{"formula": "KCuFeP₂O₈", "sg": "#14", "xc": "r2SCAN+U", "phosphorus 3p occupation number per atom": 1.0, "centroid of the occupied P 3p PDOS (E_VBM = 0) [eV]": -5.11, "oxygen 2p occupation number per atom": 5.1, "centroid of the occupied O 2p PDOS (E_VBM = 0) [eV]": -2.96}
{"formula": "In₇AuSr₂", "sg": "#99", "xc": "DFT (r2SCAN)", "D(EF) with spin-orbit interaction [per eV per atom]": 0.24}
{"formula": "TlAc2PuO8", "sg": "P2/m", "xc": "hybrid DFT (HSE06)", "calculated band gap [eV]": 2.85}
{"formula": "C₁₃H₂₀ClGaN₂O₂", "sg": "#2", "xc": "r2SCAN+rVV10 shifted to the HSE06 gap", "direct absorption onset at α = 1 μm⁻¹ [eV]": 3.94, "calculated optical absorption onset relative to Eg [eV]": 0.02, "direct absorption onset at α = 10 μm⁻¹ [eV]": 4.11, "direct contribution to the absorption coefficient at 589 nm [per μm]": 0.00, "photovoltaic efficiency limit of a 0.5 μm film from direct optical transitions [%]": 0.0}
{"formula": "Cu₃NiLa₄", "sg": "#6", "xc": "DFT (r2SCAN)", "formation energy from the elements [eV atom⁻¹]": -0.19}
{"formula": "Rh₃EuC", "sg": "#221", "case": "151Eu Mössbauer spectrum", "xc": "DFT (r2SCAN)", "isomeric shift of Eu referred to EuF₃ [mm/s]": 0.3}
{"formula": "InPtRh₂Sc₄", "sg": "#166", "xc": "DFT (r2SCAN)", "average Bader volume of Sc [Å^3]": 10.7, "average Bader volume of Rh [Å^3]": 25.5, "average Bader volume of Pt [Å^3]": 26.9, "average Bader volume of In [Å^3]": 25.2}
{"formula": "PdHf₄", "sg": "#139", "xc": "DFT (r2SCAN)", "DOS(EF) [per eV per atom]": 0.90}
{"formula": "Y₄P₃S", "sg": "#139", "xc": "DFT (r2SCAN)", "average Bader volume of Y [Å^3]": 15.0, "average Bader volume of P [Å^3]": 30.6, "average Bader volume of S [Å^3]": 27.7}
{"formula": "U₂PaLiS₄", "sg": "#10", "xc": "DFT (r2SCAN)", "protactinium 6d occupation number per atom": 2.8, "protactinium 5f occupation number per atom": 1.8, "band center ε_5f − EF of occupied Pa states [eV]": -1.35, "uranium 6d occupation number per atom": 2.5, "uranium 5f occupation number per atom": 3.0, "band center ε_5f − EF of occupied U states [eV]": -0.78}
{"formula": "Ti3Ir4In", "sg": "P4/mmm", "xc": "DFT (r2SCAN)", "real relative permittivity (n² − k²) at 633 nm": 16, "Im(ε) at 633 nm": 24}
{"formula": "Pt6AgSn", "sg": "P4/mmm", "xc": "DFT (r2SCAN)", "C_abs/V of a small sphere in water (400–700 nm) [μm²/μm³]": 14, "C_abs/V of a small sphere in water (700–1350 nm) [μm²/μm³]": 4.1}
{"formula": "InNi₄La₂As₃", "sg": "#115", "xc": "DFT (r2SCAN)", "DOS(EF) [per eV per atom]": 0.50}
{"formula": "ZrTi7Co5", "sg": "Imm2", "xc": "DFT (r2SCAN)", "ρλ along the worst axis [×10⁻¹⁶ Ω m²]": 35.5}
{"formula": "Cd2Pt3O8", "sg": "R-3m", "xc": "r2SCAN shifted to the HSE06 gap", "static refractive index n(0)": 2.34, "high-frequency dielectric constant": 5.48, "optical constant n at 589 nm": 2.44, "birefringence Δn at long wavelengths": 0.167, "Δn at 589 nm": 0.176, "Abbe value": 17}
{"formula": "Ga₂CaP₂", "sg": "#166", "xc": "r2SCAN shifted to the HSE06 gap", "calculated optical absorption onset relative to Eg [eV]": 1.05, "direct absorption onset at α = 10 μm⁻¹ [eV]": 2.52, "direct contribution to the absorption coefficient at 589 nm [per μm]": 3.0, "photovoltaic efficiency limit of a 0.5 μm film from direct optical transitions [%]": 8.7}
{"formula": "C8H11N3O4Zn", "sg": "P-1", "xc": "r2SCAN+rVV10", "average Bader volume of Zn [Å^3]": 9.5, "average Bader volume of C [Å^3]": 8.5, "average Bader volume of O [Å^3]": 15.5, "average Bader volume of N [Å^3]": 15.3, "average Bader volume of H [Å^3]": 5.6}
{"formula": "TiAg₂SrS₄", "sg": "#23", "xc": "DFT (r2SCAN)", "silver 4d occupation number per atom": 9.8, "centroid of the occupied Ag 4d PDOS (E_VBM = 0) [eV]": -4.60, "titanium 3d occupation number per atom": 2.6, "centroid of the occupied Ti 3d PDOS (E_VBM = 0) [eV]": -3.72, "sulfur 3p occupation number per atom": 4.9, "centroid of the occupied S 3p PDOS (E_VBM = 0) [eV]": -3.79}
{"formula": "C₁₀H₁₂MoO₂S₄", "sg": "#2", "xc": "r2SCAN+rVV10", "calculated smallest direct gap [eV]": 1.30}
{"formula": "Ta₄Ti", "sg": "#166", "xc": "DFT (r2SCAN)", "Ti-projected spin moment magnitude from a calculation with spin-orbit coupling [μB]": 0.31, "net spin moment with SOC [μB per formula unit]": 0.45}
{"formula": "Cs4TlF5", "sg": "I4", "xc": "DFT (r2SCAN)", "fluorine 2p occupation number per atom": 5.8, "centroid of the occupied F 2p PDOS (E_VBM = 0) [eV]": -1.59}
{"formula": "TiMnMg₂N₄", "sg": "#10", "xc": "hybrid DFT (HSE06)", "calculated smallest direct gap [eV]": 1.54}
{"formula": "ordered Mg₀.₅Cd₀.₅I₂", "sg": "#166", "xc": "r2SCAN+rVV10", "VB1–VB2 splitting [eV]": 0.00}
{"formula": "AlRhNb₆", "sg": "#200", "xc": "DFT (r2SCAN)", "real relative permittivity (n² − k²) at 633 nm": -11, "Im(ε) at 633 nm": 32}